DFT results

formula; space group; case; theory; electronic contribution to the dielectric constant as entered in AMSET
Li6SrBi2Te; R3m, rhombohedral; temperature: 600, bands: hse06, carriers: electrons, doping: 19; perturbation theory (r2SCAN); 8.5
Te5S; C2, monoclinic; temperature: 900, bands: hse06, carriers: electrons, doping: 19; perturbation theory (r2SCAN); 21.2
half-Heusler HfIrSb; F-43m; temperature: 900, bands: hse06, carriers: holes, doping: 19; perturbation theory (r2SCAN); 14.3
AgSe; Pa-3; temperature: 300, bands: hse06, carriers: holes, doping: 19; perturbation theory (r2SCAN); 8.9
SrNb2O4; Pbcm; -; perturbation theory (r2SCAN); 7.9
Ca3Sb2; P-3m1, trigonal; temperature: 900, bands: hse06, carriers: holes, doping: 19; perturbation theory (r2SCAN); 7.7
loellingite FeAs2; -; -; perturbation theory (r2SCAN); 21.8
CdZn3Sb8; P2_1, monoclinic; temperature: 600, bands: hse06, carriers: electrons, doping: 19; perturbation theory (r2SCAN); 12.8
CuHg2AlTe4; I-42m, tetragonal; temperature: 600, bands: hse06, carriers: holes, doping: 19; perturbation theory (r2SCAN); 11.5
stannite Cu2ZnSiTe4; I-42m; temperature: 600, bands: hse06, carriers: holes, doping: 19; perturbation theory (r2SCAN); 11.1
PbGaSbO6; P42nm; temperature: 300, bands: hse06, carriers: electrons, doping: 19; perturbation theory (r2SCAN); 5.0
KAlSnSb2; P3m1, trigonal; temperature: 300, bands: hse06, carriers: electrons, doping: 19; perturbation theory (r2SCAN); 9.9
PbBi2Te4; R-3m, rhombohedral; temperature: 600, bands: hse06, carriers: holes, doping: 19; perturbation theory (r2SCAN); 20.3
Cu3Au3Ta2Se8; R3m; -; perturbation theory (r2SCAN); 5.5
SrO2; Cmce, orthorhombic; temperature: 600, bands: hse06, carriers: electrons, doping: 21; perturbation theory (r2SCAN); 3.1
YScTe2Se2; P-1, triclinic; temperature: 600, bands: hse06, carriers: electrons, doping: 19; perturbation theory (r2SCAN); 17.3